First-principles data

## trigonal Li2SnSTe2 in P3m1, no. 156
DFT-r2SCAN results
calculated electronic band gap: 0.00 eV

## MnPtCu2 in P4/mmm, at 7.5 GPa
PBEsol+SOC results
calculated electronic band gap: 0.00 eV

## monoclinic Li2SrGeS3Se in Cm, no. 8, at the lattice parameters of Li2BaGeS3Se
B1WC results
calculated electronic band gap: 3.08 eV

## ScPtAuCu in Pmmm
DFT (LDA) results
calculated electronic band gap: 0.00 eV